First-principles data

Zr<sub>2</sub>SiAs<sub>3</sub> (space group Pmn2<sub>1</sub>) / r²SCAN / ΔH<sub>f</sub> -0.9 eV atom⁻¹
Bi<sub>2</sub>(SeO<sub>3</sub>)<sub>3</sub> (space group P2<sub>1</sub>/c) / r²SCAN / ΔH<sub>f</sub> -1.1 eV atom⁻¹; vs experimental value: Bi2(SeO3)3 (phase not stated): formation enthalpy = -1389.9 kJ/mol (polycrystal, 298.15 K, decomposition equilibrium)
Ti<sub>5</sub>MoN<sub>6</sub> (space group C2/m) / r²SCAN / average volume per atom 10 A^3/atom
ScNiB<sub>2</sub> (space group Pnma), (101) surface, spin polarization neglected / r²SCAN / workfunction 3.0 eV
Y<sub>10</sub>Tl<sub>3</sub>Sb<sub>3</sub> (space group P-62m) / r2SCAN+rVV10 / contribution of {0001} to the surface area of the equilibrium crystal shape (ECS) 9.3 %
NbMoB (space group Cmcm) / r²SCAN / calculated E<sub>gap</sub> 0.0 eV
LiCa<sub>7</sub>Pt<sub>24</sub>O<sub>48</sub> (space group Cmmm) / HSE06 / calculated E<sub>gap</sub> 0.0 eV
ZrSiTe4 (space group Cmc21) / vdW-DF3-opt2 / ΔH<sub>f</sub> -0.5 eV atom⁻¹